Simulation summary

decomposition of adsorbed W(CH3)3 to adsorbed W(CH3)2 and adsorbed CH3 on the W(110) surface was studied in rev-vdW-DF2, where its W-C distance in the transition state (breaking bond) equals 2.71 Å, its magnitude of the transition state's imaginary frequency (rigid slab) equals 108 cm-1, its net Bader charge on the adsorbate in the transition state equals -0.58 e and its zero-point correction to the forward barrier equals -0.02 eV.